formula; system; functional; remark; result
isolated HCl molecule on free-standing 1L h-BN with an 16-atom pyrene-type pore whose 10 rim atoms are each bonded to one H; upper-side physisorbed state, the relaxed defect's two faces being inequivalent and one denoted upper; r2SCAN+rVV10; -; "r_ClH of the molecule 1.281 Å; maximal single-atom displacement in the host sheet 0.50 Å; total magnetization 0.00 μB"
one HCl molecule on free-standing graphene with a hexagonal pore made by removing one C6 ring; at the vdW adsorption minimum; r2SCAN+rVV10; the molecule can also react with the sheet; "r_ClH of the molecule 1.284 Å; maximal single-atom displacement in the host sheet 0.02 Å; total magnetization 0.00 μB; m_opp,max within the PAW sphere 0.58 μB; largest local magnetic moment (magnitude, within the PAW sphere) 0.58 μB"